{"compound": "α-quartz SiO2", "space_group": "P3221", "system": "interstitial F, charge 0, spin 1/2, about C1 symmetry, nucleus: F with 1 Si at 1.62 Å, part of the defect, 3.64 Å from the atom with the most spin", "method": "PBEsol on HSE06 geometries", "remark": "in a test radical the isotropic part was over 25% off the all-electron value", "isotropic ¹⁹F hyperfine coupling a [MHz]": 0.38, "axial ¹⁹F hyperfine coupling b (A∥ = a + 2b) [MHz]": 27.0}
{"compound": "TlBi2", "space_group": "P6/mmm", "system": "r2SCAN structure", "method": "LAK + Boltzmann transport with a constant mean free path", "remark": "the same calculation in r2SCAN missed its lab check; without dispersion, so weakly bound layers or chains may lie too far apart; the lattice has imaginary phonons at 295 K in one or more functionals; a component's sign depends on the scattering that is assumed", "ordinary weak-field Hall coefficient at 295 K (negative if electron-like) (field along a) [×10⁻¹⁰ m³/C]": -0.944, "ordinary weak-field Hall coefficient at 295 K (negative if electron-like) (field along c) [×10⁻¹⁰ m³/C]": -4.73, "ordinary weak-field Hall coefficient at 295 K (negative if electron-like) (averaged over directions) [×10⁻¹⁰ m³/C]": -2.21}
{"compound": "bare (0001) face of ruthenium", "system": "reaction Hf(OtBu)4 → Hf(OtBu)3* + OtBu* (Hf(OtBu)4 = tetrakis(tert-butoxo)hafnium) at a full inhibitor layer of aniline (bound by aniline → C6H6N* + ½ H2; 1.9 per nm²), less one molecule per cell,, supercell area of 1.57 nm²", "method": "optB88-vdW//r²SCAN+rVV10", "remark": "not checked against measurements", "transition-state energy (relative to the separated reactants) [eV]": -0.91, "activation barrier (from the adsorbed state) [eV]": 0.60, "shift of the transition-state energy by the inhibitor (inhibited less uninhibited surface, each at its best site) [eV]": 1.02, "reaction energy (from the separated reactants to the adsorbed products) [eV]": -1.55}
{"compound": "bare (0001) face of cobalt", "system": "tricarbonyl(trimethylenemethane)ruthenium adsorbed on a full inhibitor layer of bis(dimethylamino)dimethylsilane (bound by SiMe2(NMe2)2 → SiC6H17N2* + ½ H2; 0.7 per nm²), supercell area of 1.47 nm²", "method": "transition-state theory on optB88-vdW//r²SCAN+rVV10", "remark": "not checked against measurements; with estimated vibrations", "Arrhenius activation energy of molecular desorption (250 °C) [eV]": 2.02, "log10 of the rate constant of molecular desorption in s⁻¹ (150 °C)": -5.9, "log10 of the rate constant of molecular desorption in s⁻¹ (250 °C)": -1.3, "log10 of the rate constant of molecular desorption in s⁻¹ (350 °C)": 1.8}